Simulation summary

Within r2SCAN with HSE06 band edges, chlorine incorporated on the oxygen sublattice in La2Ta3O8S2 (Pnnm, No. 58) (Wyckoff position 8h (0.06, 0.4, 0.26)) (remark: further charges may be stable) is found to have a number of unpaired electrons (q = +1) of 0.00 and a number of unpaired electrons (q = 0) of 1. A (111) slab of AgPdF6 (P-1, No. 2) (terminated by 0.5 F (out of AgPdF2), with half a plane of F, half a plane of AgPdF2, half a plane of F, 2 F, AgPdF1.5 (out of AgPdF2) and 2 F beneath, from the bulk band edges) was studied in hybrid DFT (HSE06), where its ionisation energy equals 10.17 eV. A (11-1) slab of AgAlTeSe (Cc, No. 9) (Te-terminated, with Al beneath, from the bulk band edges) was studied in hybrid DFT (HSE06), where its ionisation energy equals 6.00 eV. Within r2SCAN with HSE06 band edges, the oxygen self-interstitial in scheelite-type SrCrO4 (defect formation energy minimized over growth conditions) (remark: further charges may be stable) is found to have a defect formation enthalpy with the Fermi energy at midgap of 2.74 eV. A neutral vacancy on the germanium sublattice in melilite-type Sr2ZnGe2OS6 (Ge-rich regime) was studied in DFT (r2SCAN), where its net moment change equals 0.0 Bohr magnetons. A (10-10) slab of Ba3Cr2MoO9 (P63/mmc, No. 194) (terminated by 2 O, with Ba2Cr2O2 beneath, from the bulk band edges) was studied in r2SCAN+U, where its electron affinity equals 2.73 eV. Within r2SCAN+rVV10, the (1110) surface of MgHg2Cd2Se5 (I-4m2) (ending in MgHg2Cd2Se5 over MgHg2Cd2Se5) is found to have an outward displacement of the outermost Cd atoms relative to the slab centre of -0.54 Å, an outward displacement of the outermost Hg atoms relative to the slab centre of -0.58 Å and an outward displacement of the outermost Mg atoms relative to the slab centre of -0.49 Å. A nitrogen antisite on the boron site in w-BN was studied in r2SCAN with HSE06 band edges, where its number of unpaired electrons (q = +2) equals 0.00, its number of unpaired electrons (q = +1) equals 1, its number of unpaired electrons (q = 0) equals 0.00, its number of unpaired electrons (q = -1) equals 1 and its number of unpaired electrons (q = -2) equals 0.00.